Simulation summary

We ran r²SCAN+rVV10 with HSE06 band edges on V_Ag in SrLaAgSe2S (#63) and found that its transition level above valence band (+1/0) is 0.40 eV, its transition level below conduction band (+1/0) is 1.91 eV, its transition level above valence band (0/-1) is 0.51 eV and its transition level below conduction band (0/-1) is 1.80 eV.
When Lu on Hf's site next to Y on Hf's site in monoclinic HfO2 (P21/c) is calculated with HSE06 (remark: the host may rearrange around Lu_Hf–Y_Hf(+2); the host may rearrange around Lu_Hf–Y_Hf(+1)), the transition level above valence band (+2/+1) is 0.22 eV and the transition level below conduction band (+2/+1) is 5.46 eV.
We ran HSE06 on Li_Sr in SrGeO3 (#2) (site 2i at 0.42 0.84 0.99) (remark: further charges may be stable) and found that its transition level above valence band (0/-1) is 0.83 eV and its transition level below conduction band (0/-1) is 4.42 eV.
When H_i in Nb3SBr7 (#156) is calculated with DD-RSH-CAM, the transition level above valence band (+1/0) is 1.02 eV, the transition level below conduction band (+1/0) is 1.01 eV, the transition level above valence band (0/-1) is 1.64 eV and the transition level below conduction band (0/-1) is 0.39 eV.
When N_O in zircon-type ScAsO4 (#141) is calculated with r²SCAN with HSE06 band edges (remark: further charges may be stable), the transition level above valence band (+3/+2) is 1.26 eV, the transition level below conduction band (+3/+2) is 4.74 eV, the transition level above valence band (+2/+1) is 1.52 eV, the transition level below conduction band (+2/+1) is 4.48 eV, the transition level above valence band (+1/0) is 1.71 eV and the transition level below conduction band (+1/0) is 4.29 eV.
When the Y_Hf-H_i complex in hafnon (HfSiO4) is calculated with HSE06, the transition level above valence band (+1/0) is 0.03 eV, the transition level below conduction band (+1/0) is 7.21 eV, the transition level above valence band (0/-2) is 5.12 eV and the transition level below conduction band (0/-2) is 2.12 eV.
We ran HSE06 on O vacancy in BaAg2MgV2O8 (P-3) (site 6g at 0.09 0.33 0.68) and found that its transition level above valence band (+2/+1) is 2.13 eV, its transition level below conduction band (+2/+1) is 2.29 eV, its transition level above valence band (+1/0) is 2.63 eV, its transition level below conduction band (+1/0) is 1.80 eV, its transition level above valence band (0/-1) is 3.27 eV and its transition level below conduction band (0/-1) is 1.15 eV.
We ran r²SCAN with HSE06 band edges on N_As in VRuAs (#216) (remark: further charges may be stable) and found that its transition level above valence band (+2/0) is 0.22 eV and its transition level below conduction band (+2/0) is 0.95 eV.
When Si_Zn in wurtzite ZnO is calculated with HSE06 (remark: further charges may be stable), the transition level above valence band (+2/+1) is 2.40 eV, the transition level below conduction band (+2/+1) is 0.13 eV and the transition level below conduction band (+1/0) is 0.03 eV.
We ran r²SCAN with HSE06 band edges on Al_Zn in AgZn2AlSe4 (#121) and found that its transition level above valence band (+1/0) is 2.19 eV and its transition level below conduction band (+1/0) is 0.02 eV.
We ran r²SCAN+rVV10 with HSE06 band edges on Se vacancy in Cd4TeSe3 (Pmm2) (site 2g at 0 0.26 0.78) (remark: further charges may be stable) and found that its transition level above valence band (+2/0) is 0.78 eV and its transition level below conduction band (+2/0) is 0.50 eV.
When La on Sr's site in SrCa5S6 (C2/m) is calculated with r²SCAN with HSE06 band edges (remark: further charges may be stable), the transition level above valence band (+1/0) is 3.38 eV and the transition level below conduction band (+1/0) is 0.05 eV.